DFT results

Task: estimate the LAK result for MgZrRu₄ (space group F4̄3m) (remark: doubtful: it includes the strain energy of another functional's geometry).
Answer: formation enthalpy -0.2 eV/atom

Task: estimate the PBEsol result for Ga4NAs2Sb (space group I-4).
Answer: formation enthalpy -0.2 eV/atom